RhNi₃ (space group I4/mmm) by DFT (r2SCAN) → net magnetic moment μ 0.8 μB/atom
ZrCo₂Sb₂ (space group I4/mmm) by r2SCAN+rVV10 → net magnetic moment μ 0.3 μB/atom
Eu₂AgMg (space group Amm2) by LDA+U → net magnetic moment μ 3.7 μB/atom
CrMn₂Ga (space group Fm-3m), -1.2% biaxial strain in the (001) plane by DFT (LDA) → net magnetic moment μ 0.9 μB/atom
CoCu₂In₂ (space group P3m1), at 16 GPa by DFT-PBEsol → net magnetic moment μ 0.0 μB/atom
L12-ordered Fe₃Pt, +3% biaxial strain in the (111) plane by r2SCAN+SOC → net magnetic moment μ 2.3 μB/atom; vs measured: unstrained Fe3Pt (Cu3Au (L1_2) type, ordered, Pm-3m): saturation moment per atom = 2.2 μB (extrapolated to 0 K, magnetization)
Cu₂SiO₄ (space group I-42d) by DFT-PBEsol (remark: doubtful: two programs disagree under PBEsol) → net magnetic moment μ 0.2 μB/atom
GdVO₄ (gadolinium vanadate) (space group P4/nbm), -3% uniaxial strain along [110] by HISS → net magnetic moment μ 1.2 μB/atom
Ni₈Sn (space group I4/mmm) by hybrid DFT (HSE06) (remark: doubtful: it relaxed to a cell whose proportions differ from the given one's by over 8%) → net magnetic moment μ 0.6 μB/atom
CrAl (space group Cmcm) by hybrid DFT (HSE06) (remark: doubtful: it relaxed to a cell whose proportions differ from the given one's by over 8%) → net magnetic moment μ 2.0 μB/atom
MgMn2O3 (space group C2/m) by hybrid DFT (HSE06) → net magnetic moment μ 0.0 μB/atom
YMoO₃ (space group Pnma), -1.2% uniaxial strain along [001] by r2SCAN+D3(BJ)-ATM (remark: not the ground state) → net magnetic moment μ 0.6 μB/atom